Calculated properties

H-terminated Ge(110) except at the reaction site, reaction Br* + H* → HBr(g) (recombinative desorption) at two bonded surface atoms (Ge-Br and Ge-H), 1.36 nm² cell | r²SCAN+rVV10 | ZPE contribution to the activation energy: -0.06 eV | zero-point energy correction to the reaction energy to the separated products: -0.07 eV
MoI* → Mo* + I* on O-precovered Mo(110) (8.0 O/nm²), 1.12 nm² cell | RPBE//rev-vdW-DF2 (remark: the layer rearranges into a higher form than its reference, and a lower one may exist; the barrier may be too high, as the path starts above the reactants' lowest state) | E_TS − E_IS, with the adsorbed reactant as initial state: 1.02 eV | transition-state energy relative to the separately adsorbed products: 0.48 eV
monoclinic ZrO2 (P21/c), Nb on Zr's site next to interstitial H, charge -1, C1 symmetry, atom: the defect's H, with 1 Nb, 3 O and 1 Zr as neighbours | r²SCAN | highest single-atom vibrational wavenumber with all other atoms frozen: 1720 cm⁻¹ | second-highest vibrational wavenumber from the single-atom partial Hessian (all other atoms frozen): 1199 cm⁻¹ | lowest principal Einstein frequency of the atom with the rest of the lattice held fixed: 904 cm⁻¹
gas-phase dissociation SiH3CH2SiH2Me → CH3SiH2CH2SiH2 + H, parent molecule: 1,3-disilabutane | CCSD(T)//ωB97X-D3(BJ) (remark: not checked against measurements) | D_0: 3.89 eV
gaseous InMe(OMe)2, name: dimethoxo(methyl)indium | binary-encounter-Bethe (BEB) theory on Hartree-Fock orbitals with an ωB97M-V threshold (remark: not checked against measurements) | total EI cross section (70 eV): 15.3 Å² | total EI cross section (100 eV): 15.3 Å² | total EI cross section (200 eV): 12.8 Å² | total EI cross section (500 eV): 7.84 Å² | total EI cross section (1000 eV): 4.85 Å²
dissociation step *CNC(CH3)NC → *CH3CNC + *CN on the (0001) facet of Ru | rev-vdW-DF2 (remark: this method missed its lab check) | E_TS − E_IS, with the adsorbed reactant as initial state: 1.40 eV
RuH2(PF3)4* + H* -> RuH(PF3)4* + H2* step on the Al-terminated RuAl(100) slab | rev-vdW-DF2 (remark: this method missed its lab check) | activation energy relative to the separately adsorbed reactants: 0.06 eV
surface reaction CH3C(CH)NC(CH3)N_ads → CH3C(CH)N_ads + CH3CN_ads at the Al/Ni-terminated (110) surface of NiAl | r²SCAN+rVV10//rev-vdW-DF2 (remark: not checked against measurements) | ΔE of reaction with adsorbates at infinite separation: 0.19 eV
Si2N2O (Cmc2_1), oxygen divacancy (V_O–V_O), charge +1, spin 1/2, about Cs symmetry, nucleus: Si with 1 O at 1.63 Å and 3 N at 1.72 to 1.75 Å, 2.99 Å from the atom with the most spin, mean of 2 alike | DD-PBE0 on HSE06 geometries (remark: this charge is never the stable one) | spin-up minus spin-down electron count in the atom's Voronoi cell: 0.004 electrons
Pb:HfO2 in the antipolar Pbca phase, 9.38 cation% Pb, with compensating V_O on 4.69% of O sites, stress-free, one quasi-random Hf29Pb3O61 cell | r²SCAN (remark: not checked against measurements) | energy relative to the polar orthorhombic Pca2_1 phase: -4.7 meV per formula unit
amorphous In-Ga-Zn oxide (In:Ga:Zn = 2:1:1), Ga atom (bonded to 4 O at 1.82 to 1.94 Å), defect-free, quenched sample 1 | r²SCAN (remark: such values missed their lab check; a learned potential made the glass; the sign means little, as η is near 1) | NQCC C_Q for Ga-71: -15.8 MHz | η_Q: 0.97
the gas-phase ligand exchange RhCl(CO)2 + SiH(CH3)3 → RhH(CO)2 + SiCl(CH3)3 | PW6B95-D3(BJ)//ωB97X-D3(BJ) (remark: not checked against measurements) | 298 K enthalpy of the transition structure for elementary step 1 of 2 on the singlet PES relative to infinitely separated reactants: -89.7 kJ mol⁻¹
zinc blende GaP, Ru dopant on a Ga site, net spin 0 μB at charge +1 and 1 μB at charge 0 | HSE06 (remark: such barriers missed their lab check, and real ones can be far lower) | Marcus barrier for electron capture in charge state +1: 1.79 eV | ΔE_b for hole capture, q = 0 (classical, from potential energy curves along the configuration coordinate): 0.66 eV | Marcus activation energy for hole capture by the defect in charge state 0: 0.46 eV
TiO2:Al,F (α-PbO2 structure, 1 Al_Ti and 1 F_O per cell of 8 f.u.), lowest arrangement found, stress-free | r²SCAN+rVV10 (remark: this method missed its lab check; these methods wrongly put other TiO2 phases below rutile; the α-PbO2-type cell's phonons weren't tested) | E − E_rutile: -11.3 meV per formula unit
H interstitial defect in a low-density amorphous InGaZnO4 network (4.75 g cm⁻³), 168-atom sample no. 8 | DD-PBE0 + transition-state theory with r²SCAN prefactors (remark: a learned potential made the glass; the activation energy is too high, to judge by measurements) | log D (base 10, D in cm²/s) for the +1 charge state at 100 °C: -26.6 | log D (base 10, D in cm²/s) for the +1 charge state at 200 °C: -21.4 | log D (base 10, D in cm²/s) for the +1 charge state at 300 °C: -18.0 | log D (base 10, D in cm²/s) for the +1 charge state at 400 °C: -15.6
Zn and Zr co-doped wurtzite AlN (16.7% and 16.7% of cation sites, respectively), (0001) film at +1% biaxial strain, one quasi-random Al32Zn8Zr8N48 cell | PBEsol (remark: not checked against measurements) | clamped static relative permittivity perpendicular to the c axis: 10.83 | c-axis static dielectric constant, strain-clamped: 15.58
BCl3(ads) → BCl2(ads) + Cl(ads) on the Ir(111) surface | optB88-vdW//rev-vdW-DF2 (remark: not checked against measurements) | ΔE of reaction with adsorbates at infinite separation: -0.45 eV
Si(100)-(2×1) slab fully H-capped at the dimers, one H per dimer atom, etch step (*O)2(*SiH)SiF + HF(g) → (*O)2SiF2 + *SiH2 (HF breaking the Si-Si dimer bond; O inserted in two of its back bonds), 1.18 nm² cell | ωB97M-V//r²SCAN+rVV10 with a CCSD(T) cluster correction (remark: r2SCAN+rVV10 missed its lab check on barriers) | E(TS) − E(adsorbed state): 1.90 eV | transition-state energy relative to the separated reactants: 1.65 eV | reverse activation energy: 3.67 eV
amorphous SiO2 with 4.1 OH per nm², reaction O-[C3H9Si]* + TaCl5 → O-TaCl4* + [C3H9Si]Cl at a full inhibitor layer of (dimethylamino)trimethylsilane (bound by SiMe3(NMe2) + H* → SiC3H9* + C2H7N; 2.8 per nm²), less one molecule per cell,, 1.45 nm² cell, gas at 10 Pa | transition-state theory on ωB97M-V//r²SCAN+rVV10 (remark: not checked against measurements; one patch of a glass that a learned potential made; the slab has a lower form; with estimated vibrations) | log k (base 10, k in s⁻¹) for the surface reaction from the adsorbed state at 400 °C: 0.6
gas-phase reaction NiCl2(PH3) → NiCl2 + PH3 | a collision-limit estimate on PBE0-D3(BJ) (remark: not checked against measurements; a ground state's spin is unsure) | upper-limit estimate of log10(k_∞ / s⁻¹) at T = 200 °C: 6.4 | upper-limit estimate of log10(k_∞ / s⁻¹) at T = 300 °C: 8.0 | upper-limit estimate of log10(k_∞ / s⁻¹) at T = 400 °C: 9.2
gaseous SiH3OO⁺, triplet, cation of: silylperoxyl radical | ωB97M-V//ωB97X-D3(BJ) (remark: the singlet is spin-contaminated, so the true gap is probably about twice this; the ion is at best metastable) | ΔE_elec(singlet − triplet): 0.49 eV
Rh(100) slab with a single Br-for-Rh substitution at 1.8 Å depth, Br relaxes off the site | RPBE on rescaled rev-vdW-DF2 geometries (remark: the same calculation in rev-vdW-DF2 missed its lab check on pure metals; metastable, as the impurity lies over 1 eV lower away from the site) | substitution energy of Br for Rh (Br referenced to gas-phase HBr minus ½ H2, Rh to solid Rh): 2.85 eV | energy change on moving the impurity to this site from an equivalent site 3.7 Å below the surface: -0.71 eV
In-Ga-Zn oxide (amorphous, 3:1:2 metal atomic ratio), In atom (bonded to 6 O; 3.43 Å from the defect) at interstitial H (charge -1; as H on metal; nearest metals Zn at 1.7 Å, In at 1.9 Å, Ga at 2.4 Å, Zn at 3.2 Å and In at 3.3 Å) | HSE06 on r²SCAN geometries (remark: such values missed their lab check, which had only other elements; a learned potential made the glass; usually not the lowest form at this charge) | nuclear quadrupole interaction constant C_Q(¹¹⁵In): 182 MHz
amorphous MoO3 with 4.1 OH per nm² (a model of molybdenum's native oxide), carrying the product of O-H* + MoO2Cl2 → O-MoO2Cl* + HCl, reaction MoO2Cl* + H2 → MoHOCl(OH)*, 1.46 nm² cell, gas at 10 Pa | transition-state theory on rev-vdW-DF2//r²SCAN+rVV10 (remark: not checked against measurements; one patch of a glass that a learned potential made; the precursor's own reaction is doubtful; the product can fall back, so it assumes a further step that takes 1 s) | log10(r_net / s⁻¹) per site at 150 °C, competing reactions neglected: -15.4 | log10(r_net / s⁻¹) per site at 250 °C, competing reactions neglected: -14.2 | log10(r_net / s⁻¹) per site at 350 °C, competing reactions neglected: -13.6 | log10(r_net / s⁻¹) per site at 450 °C, competing reactions neglected: -13.2
amorphous Al2O3 with 7.2 OH per nm², reaction C4H12NOSi* + H2 → C4H13NOSi + H* at a full inhibitor layer of bis(dimethylamino)dimethylsilane (bound by SiMe2(NMe2)2 + H* → SiC4H12N* + C2H7N; 1.8 per nm²), 1.11 nm² cell, gas at 10 Pa | transition-state theory on optB88-vdW//r²SCAN+rVV10 (remark: r2SCAN+rVV10 missed its lab check on layers' densities and losses; an unconfirmed saddle; one patch of a glass that a learned potential made; the slab has a lower form; with estimated vibrations) | log10(r_net / s⁻¹) per site at 150 °C, competing reactions neglected: -21.8 | log10(r_net / s⁻¹) per site at 250 °C, competing reactions neglected: -16.4 | log10(r_net / s⁻¹) per site at 350 °C, competing reactions neglected: -13.1 | log10(r_net / s⁻¹) per site at 450 °C, competing reactions neglected: -10.8
amorphous indium-zinc oxide (1:3 In:Zn), O atom (neighbours Zn at 1.90 Å (which has 4 O), Zn at 1.95 Å (3 O), Zn at 2.03 Å (5 O), Zn at 2.06 Å (5 O); 3.19 Å from the defect) at an O vacancy holding one H (charge -1; as H on metal; the missing O was bonded to 1 In and 3 Zn; nearest metals Zn at 1.9 Å, Zn at 2.0 Å, Zn at 2.1 Å, In at 2.1 Å and Zn at 3.0 Å) | LAK ΔSCF on r²SCAN geometries (remark: not checked against measurements; a learned potential made the glass; it may ionize in a larger cell; metals trap two of the electrons, and in HSE06 such forms are almost never as stable as charge +1; without the cell's charged background, about 0.2 eV higher per unit of positive charge) | oxygen 1s core-level binding energy minus its mean value in the film without defects: -0.98 eV
bare Cu2O(111), reaction Cu(hfac)* + H* (on O) → Cu vacancy holding 1 H + Cu(hfac)(g) at a top Cu atom (originally bonded to 1 O), 1.24 nm² cell | HSE06-D3(BJ)//r²SCAN+rVV10 (remark: not checked against measurements; its electronic state is in doubt) | etch product desorption energy: 3.96 eV
polar o-phase (Pca21) Hf0.5Zr0.5O2 (101) film with 4 layers of metal ions and vacuum on both sides, polar axis c, Hf and Zr in alternate planes, 1×2 cell, with 1 × (O²⁻ added on the positive face and O²⁻ taken off on the negative face) per 74 Å² cell | r²SCAN+rVV10 (remark: not checked against measurements) | parent bulk phase energy with the monoclinic (P21/c) bulk set to zero: 38.7 meV per cation
wurtzite AlN with O on 6.25% of the anion sites and compensating vacancies on 2.08% of the cation sites, stress-free, Al47N45O3 cell, uniform polarization reversal through the layered hexagonal structure | HSE06 on r²SCAN+rVV10 geometries | calculated electronic band gap (at the transition state): 4.69 eV
gas-phase dissociative electron attachment e⁻ + SiMe2(NH2)2 → SiMe2(NH2) + NH2⁻ | CCSD(T)//ωB97X-D3(BJ) (remark: not checked against measurements) | thermochemical threshold at 0 K: 3.97 eV
CNH2(ads) on Ni(111) | rev-vdW-DF2 | minimum bond length from adsorbed-species carbon to surface nickel: 1.85 Å | adsorbate C–N bond length: 1.34 Å | adsorbate N–H bond length: 1.02 Å
electron-capture-induced dissociation of vapor-phase Li(O2CH) into O2CH and Li⁻ | CCSD(T)//ωB97X-D3(BJ) (remark: not checked against measurements) | thermochemical threshold at 0 K: 4.85 eV